Computed values

[hybrid DFT (HSE06)] rhombohedral Ga4Pd2Sc in R-3m, +1% uniaxial strain along [11-20]: calculated band gap Eg = 0.00 eV
[hybrid DFT (HSE06)] tetragonal Eu4Sb2O in I4/mmm, +1.6% biaxial strain in the (001) plane: highest spin moment of any atom = 6.733 μB
[rMS-RPBEl] cubic GaFePdHf in F-43m (remark: not the ground state): mean atomic volume = 15.0 Å^3/atom
[SOGGA] trigonal Hf2TiS2Se4 in P3m1, at 0.5 GPa: calculated band gap Eg = 0.00 eV
[DFT-LDA] HfZr in P-6m2, +2% biaxial strain in the (0001) plane: minimum optical phonon frequency ω_min at the Γ point (imaginary modes negative) = 78.20 cm-1
[MACE-MPA-0 (machine-learned potential)] monoclinic LiNa2SbS4 in C2: bulk elastic modulus = 19 GPa
[hybrid DFT (HSE06)] wurtzite-stannite HgCu2GeS4, at 12 GPa: calculated minimum direct energy gap = 1.695 eV [experiment: HgCu2GeS4 (high-temperature orthorhombic, Pmn21) at ambient pressure: band gap 1.6 eV]
[TASK] CSe2 in P42/mnm, at 1 GPa: calculated band gap Eg = 2.79 eV
[DFT (PBEsol)] tetragonal BiMgBaF in P4/nmm: average electron effective mass = 0.33 m_e
[DFT (r2SCAN)] monoclinic NiW3Ti2 in C2, at 2 GPa: mean atomic volume = 15.2 Å^3/atom
[DFT (r2SCAN)] monoclinic CdAgCsS2 in P2/c: E_f = -0.86 eV/atom
[DFT (r2SCAN)] PbZn4Te5 in R-3m, at 1 GPa: calculated band gap Eg = 0.00 eV